Formula; Symmetry; System; Method; Result
W4CuAgGa2; Pm; -1.5% biaxial strain in the (001) plane; optPBE-vdW; density of states within about 0.2 eV of the Fermi energy 0.447 states/eV per atom
In3AlP2Sb2; P3m1, No. 156; (10-10)-plane biaxial strain: -1%; DFT (r2SCAN); volume 28.5 Å³/atom